| formula | case | functional | remark | result |
|---|---|---|---|---|
| slab model of the orthorhombic Pca21 HfO₂ (010) surface (free-standing, 6 cation layers) | polar axis: c, biaxial strain: +3%, adsorbates: none | LDA on r²SCAN+rVV10 geometries | not checked against measurements; it may have no barrier to the lower form; only metastable | surface energy (mean of both faces, relative to the equally strained crystal) 1.95 J m⁻²; relative energy (unstrained monoclinic P21/c bulk taken as zero) 724.9 meV per cation; absolute electrostatic potential energy difference between the vacuum regions on either side of the slab 0.00 eV |
| free-standing (-101) slab of monoclinic (P21/c) ZrO₂ with 8 cation layers | 35 Å² surface cell with 3 O chemisorbed on each side of the slab in a peroxide configuration | r²SCAN+rVV10 | not checked against measurements | surface energy (mean of both faces, relative to the crystal and free O2 at 0 K) 2.17 J m⁻²; energy with respect to the bulk monoclinic (P21/c) phase and isolated O₂ at 0 K 598.8 meV per cation; adsorption energy per O atom as peroxide, relative to the bare film and O₂ (negative if favorable) 0.379 eV; absolute electrostatic potential energy difference between the vacuum regions on either side of the slab 0.00 eV; Δ(E_vac − E_VBM) relative to the bare film (bulk VBM, mean of the two faces) 1.68 eV |
| free-standing (011) slab of monoclinic (P21/c) Hf₀.₅Zr₀.₅O₂ with 8 cation layers | Hf and Zr ordered on alternate planes, bare slab biaxially strained by -1.5% | LDA on r²SCAN+rVV10 geometries | not checked against measurements | surface energy (mean of both faces, relative to the equally strained crystal) 1.84 J m⁻²; relative energy (unstrained monoclinic P21/c bulk taken as zero) 522.1 meV per cation; energy of the corresponding bulk at the same strain with respect to unstrained monoclinic (P21/c) bulk -1.1 meV per cation; absolute electrostatic potential energy difference between the vacuum regions on either side of the slab 0.12 eV |